DFT results

interstitial Cu at the Σ19 (331)[1-10] symmetric tilt grain boundary in diamond-cubic Si, most stable site, charge 0, one solute atom per 0.97 nm² by r2SCAN => distance from the Cu solute to the nearest Si atom 2.44 angstrom, Bader charge of the Cu solute 0.09 e, atomic volume of the Cu solute (Voronoi) 19.8 Å^3